Calculated properties

At the HISS level, CrCu$_{3}$Te$_{2}$Se$_{2}$ (Cmm2) shows a volume per atom of 24.8 Å³/atom.
According to DFT (r2SCAN), Y$_{2}$SbTe (R3m) has a N(E) within ~0.2 eV of E$_{F}$ of 0.607 states/eV per atom, an average electron speed at the Fermi level of 3.504 10⁵ m/s, a direction-averaged Drude plasma frequency of 2.881 eV, a bare in-plane plasma frequency ω$_{p}$,ab of 3.336 eV, a Drude plasma energy ħω_p along the c axis of 1.629 eV and a direction-averaged ρλ of 23.27 10⁻¹⁶ Ω m².
According to DFT (r2SCAN), Cd$_{5}$ZnS$_{4}$Se$_{2}$ (Pmm2) has an ε$_{s}$ of 9.5.
At the DFT (LDA) level, MgRhSb (F-43m) shows an elastic constant C$_{44}$ of 36.17 GPa, a Hill-averaged Poisson ratio of 0.358, a polycrystalline longitudinal elastic wave velocity v$_{l}$ of 4.775 km/s, a polycrystalline transverse sound velocity of 2.245 km/s and a Debye temperature Θ$_{D}$ from the average sound velocity of 280.6 K.